## reaction MoH2Cp2* → MoHCp2* + H* on Si-terminated tetragonal MoSi2(112) precovered with 3.0 (Cp) per nm², cell cross-section 1.65 nm^2
rev-vdW-DF2 results
remark: the search may have missed a lower arrangement of the layer
r(Mo···H) of the scissile bond in the transition structure: 2.52 angstrom
absolute value of the transition-state imaginary frequency, frozen slab: 808 cm^-1
net atomic Bader charges summed over the adsorbate in the transition state: -0.12 e
change in forward activation energy on including zero-point energy: -0.05 eV